Within HSE, Ba4LaO5 (I4) (remark: doubtful: it includes the strain energy of another functional's geometry) is found to have an enthalpy of formation of -2.62 eV per atom.
Within HSE, the (110) surface of NbW4Mo (Amm2) (7.8 Å film) is found to have an E$_{vac}$ − E$_F$ of 4.21 eV.
Within optB86b-vdW, Mo$_5$Cr$_4$ (I4/mmm, tetragonal) (remark: doubtful: it includes the strain energy of another functional's geometry) is found to have an enthalpy of formation of 0.10 eV per atom.
The (110) surface of BaScAuTe3 (P21/m) (11.5 Å film) was studied in rev-vdW-DF2, where its theoretical VBM–CBM gap equals 0.89 eV.